Within SCAN, monoclinic InAlPAs in Pm, No. 6 (remark: doubtful: it includes the strain energy of another functional's geometry) is found to have an energy of mixing from In2PAs and Al2PAs in the Pmn21 structure of 12.37 meV/atom.
Within GGA-PBE, monoclinic InAl₃P₂As₂ in Pm, No. 6 is found to have an energy of mixing from In2PAs and Al2PAs in the Pmn21 structure of 10.35 meV/atom.